First-principles data

Ge₉Sn in I-4m2, point defect Vac_Ge× (site 1 of 5), 30-atom supercell | GGA-PBEsol | density of states within about 0.4 eV of the Fermi energy: 0.235 states/eV per atom
Au₂Pd₅Te (100) in I4/mmm, 4.1 Å thick film | GGA-PBEsol | work function φ: 5.03 eV
Si₂Te in Cmcm, 2D sheet, 1L | HSE (remark: doubtful) | conduction band minimum below the vacuum level: 4.11 eV
Ba₃Fe₂O₉Zr in P-3m1, point defect Ca_Ba (site 2 of 2), site fraction 1/9 | r²SCAN (remark: doubtful: the cells may differ in a second way, such as a distortion that only some of them made, so their differences needn't come from the stated change) | lattice parameter along the a axis: 5.670 Å | c-axis lattice parameter: 6.980 Å | ΔV_atom/V_atom: -0.447 %
La₂LuP₅Y₂ in C2/m | MACE-MPA-0 (machine-learned potential) | mean atomic volume: 24.4 A^3/atom
Se₃TeZr₄ in Pmm2 | GGA-PBEsol | density: 7.469 g/cm³ | average nearest-neighbor distance ⟨dNN⟩: 2.732 Å | lattice parameter along the a axis: 3.535 Å | cell length b: 7.500 Å | c-axis lattice parameter: 6.117 Å | mean interatomic distance between tellurium and its 6 nearest neighbouring atoms: 2.848 Å
Ir2CoAl4 in R-3m, (0001) surface, 6.6 Å film | HISS+SOC (remark: doubtful) | work function φ: 4.49 eV
TaMoSi2C4 in P3m1, (11-20) surface, 7.8 Å film | TM | density of states within about 0.2 eV of the Fermi energy: 0.311 states/eV per atom
LaSeSrTe in R3m | PET-OMat-S (machine-learned potential) | frequency of the lowest Γ-point optical mode (negative values denote imaginary frequencies): 97.50 cm-1
In₂STe in Pmn2₁ | WC | conduction-band effective mass: 0.18 m0
AsP₂Ta₃ (11-20) in P-6m2, 8.3 Å thick film | r2SCAN+SOC (remark: doubtful: it includes the strain energy of another functional's geometry) | E_surf: 2.47 J/m2
CN₅Ti₂W₄ in P3m1, point defect Cl_C, site fraction 1/4 | r2SCAN+SOC (remark: doubtful: it includes the strain energy of another functional's geometry) | substitution energy: 2.02 eV